Simulation summary

formula & system & theory & remark & ordinary component of the high-frequency dielectric tensor, E ⊥ c & high-frequency dielectric constant parallel to the c axis \\
\hline
wurtzite GaN containing 16.7 at.% boron relative to total cations & (0001) epitaxial film, -3% biaxial strain, alloy modeled by one Ga$_{40}$B$_{8}$N$_{48}$ SQS & DFT (PBEsol) & the same calculation in r2SCAN+rVV10 missed its lab check & 5.57 & 6.17 \\
wz-ZnO with Mg on 25% of all cation sites, added plane by plane to adjacent (0001) layers & fully relaxed Zn$_{36}$Mg$_{12}$O$_{48}$ supercell & r2SCAN meta-GGA & the same calculation in r2SCAN+rVV10 missed its lab check & 3.85 & 3.80 \\
wurtzite AlN with Sc on 41.7% of the cation sites & stress-free, one quasi-random Al28Sc20N48 cell & r2SCAN meta-GGA & the same calculation in r2SCAN+rVV10 missed its lab check & 5.12 & 5.38 \\
Ca-Zr co-doped wurtzite AlN with 8.33% Ca and 8.33% Zr on the cation sites & no applied stress, one SQS realization with cell contents Al$_{40}$Ca$_{4}$Zr$_{4}$N$_{48}$ & r2SCAN meta-GGA & the same calculation in r2SCAN+rVV10 missed its lab check & 4.66 & 4.88 \\
wurtzite AlN containing 8.33 at.% gadolinium relative to total cations & (0001) epitaxial film, -3% biaxial strain, alloy modeled by one Al$_{44}$Gd$_{4}$N$_{48}$ SQS & DFT-LDA & the same calculation in r2SCAN+rVV10 missed its lab check & 4.82 & 5.05 \\
Be-Ti co-doped wurtzite AlN with 8.33% Be and 8.33% Ti on the cation sites & no applied stress, one SQS realization with cell contents Al$_{40}$Be$_{4}$Ti$_{4}$N$_{48}$ & r2SCAN+rVV10 & this method missed its lab check & 4.61 & 4.97 \\
Ca-Zr co-doped wurtzite AlN with 8.33% Ca and 8.33% Zr on the cation sites & (0001) epitaxial film, -2% biaxial strain, alloy modeled by one Al$_{40}$Ca$_{4}$Zr$_{4}$N$_{48}$ SQS & r2SCAN meta-GGA & the same calculation in r2SCAN+rVV10 missed its lab check & 4.65 & 4.88 \\
Zn-Zr co-doped wurtzite Al$_{0.75}$Sc$_{0.25}$N with 4.17% Zn and 4.17% Zr on the cation sites & no applied stress, one SQS realization with cell contents Al$_{32}$Sc$_{12}$Zr$_{2}$Zn$_{2}$N$_{48}$ & HSE06 hybrid DFT & the same calculation in r2SCAN+rVV10 missed its lab check & 4.79 & 5.01 \\
wz-ZnO with Ga and compensating vacancies on 8.33% and 4.17% of the cation lattice sites, respectively & no applied stress, one SQS realization with cell contents Zn$_{42}$Ga$_{4}$O$_{48}$ & DFT-LDA & the same calculation in r2SCAN+rVV10 missed its lab check & 4.83 & 4.90 \\
wurtzite Al$_{0.75}$Sc$_{0.25}$N containing 12.5 at.% lanthanum relative to total cations & no applied stress, one SQS realization with cell contents Al$_{30}$Sc$_{12}$La$_{6}$N$_{48}$ & HSE06 hybrid DFT & the same calculation in r2SCAN+rVV10 missed its lab check & 5.14 & 5.29 \\
wurtzite GaN containing 16.7 at.% neodymium relative to total cations & no applied stress, one SQS realization with cell contents Ga$_{40}$Nd$_{8}$N$_{48}$ & r2SCAN+rVV10 & this method missed its lab check & 6.09 & 6.16 \\
wurtzite GaN with Ti on 18.8% of the cation sites and compensating vacancies on 6.25% of the cation sites & stress-free, one quasi-random Ga36Ti9N48 cell & HSE06 hybrid DFT & the same calculation in r2SCAN+rVV10 missed its lab check & 5.38 & 5.59 \\
Ca-Si co-doped wurtzite GaN with 12.5% Ca and 12.5% Si on the cation sites & no applied stress, one SQS realization with cell contents Ga$_{36}$Ca$_{6}$Si$_{6}$N$_{48}$ & r2SCAN+rVV10 & this method missed its lab check & 5.37 & 5.46 \\
wurtzite Al$_{0.75}$Sc$_{0.25}$N containing 16.7 at.% gallium relative to total cations & (0001) epitaxial film, +2% biaxial strain, alloy modeled by one Al$_{28}$Sc$_{12}$Ga$_{8}$N$_{48}$ SQS & r2SCAN meta-GGA & the same calculation in r2SCAN+rVV10 missed its lab check & 5.01 & 5.22 \\
wurtzite ZnO with Mg on 66.7% of the cation sites & (0001) film at -1% biaxial strain, one quasi-random Mg32Zn16O48 cell & DFT-LDA & the same calculation in r2SCAN+rVV10 missed its lab check & 3.41 & 3.50 \\
wz-AlN with Zr and compensating vacancies on 6.25% and 2.08% of the cation lattice sites, respectively & (0001) epitaxial film, +2% biaxial strain, alloy modeled by one Al$_{44}$Zr$_{3}$N$_{48}$ SQS & DFT (PBEsol) & the same calculation in r2SCAN+rVV10 missed its lab check & 4.89 & 5.14 \\
wz-Al$_{0.67}$Sc$_{0.33}$N with Ge and compensating vacancies on 6.25% and 2.08% of the cation lattice sites, respectively & no applied stress, one SQS realization with cell contents Al$_{28}$Sc$_{16}$Ge$_{3}$N$_{48}$ & DFT (PBEsol) & the same calculation in r2SCAN+rVV10 missed its lab check & 5.51 & 5.79 \\
wurtzite AlN with B on 8.33% of the cation sites & stress-free, one quasi-random Al44B4N48 cell & HSE06 hybrid DFT & the same calculation in r2SCAN+rVV10 missed its lab check & 4.20 & 4.38 \\
Li-Ga co-doped wurtzite ZnO with 4.17% Li and 4.17% Ga on the cation sites & no applied stress, one SQS realization with cell contents Zn$_{44}$Li$_{2}$Ga$_{2}$O$_{48}$ & DFT-LDA & the same calculation in r2SCAN+rVV10 missed its lab check & 4.86 & 4.92 \\
wurtzite Al$_{0.75}$Sc$_{0.25}$N containing 8.33 at.% boron relative to total cations & (0001) epitaxial film, -3% biaxial strain, alloy modeled by one Al$_{32}$Sc$_{12}$B$_{4}$N$_{48}$ SQS & DFT (PBEsol) & the same calculation in r2SCAN+rVV10 missed its lab check & 5.35 & 5.57 \\
wurtzite GaN with In on 4.17% of the cation sites & stress-free, one quasi-random Ga46In2N48 cell & DFT-LDA & the same calculation in r2SCAN+rVV10 missed its lab check & 5.74 & 5.92 \\
wurtzite AlN containing 8.33 at.% indium relative to total cations & (0001) epitaxial film, -1% biaxial strain, alloy modeled by one Al$_{44}$In$_{4}$N$_{48}$ SQS & DFT (PBEsol) & the same calculation in r2SCAN+rVV10 missed its lab check & 4.73 & 4.98 \\
Ca-Sn co-doped wurtzite AlN with 4.17% Ca and 4.17% Sn on the cation sites & no applied stress, one SQS realization with cell contents Al$_{44}$Ca$_{2}$Sn$_{2}$N$_{48}$ & DFT (PBEsol) & the same calculation in r2SCAN+rVV10 missed its lab check & 4.75 & 4.97 \\
wurtzite AlN containing 16.7 at.% boron relative to total cations & (0001) epitaxial film, -3% biaxial strain, alloy modeled by one Al$_{40}$B$_{8}$N$_{48}$ SQS & r2SCAN meta-GGA & the same calculation in r2SCAN+rVV10 missed its lab check & 4.25 & 4.60 \\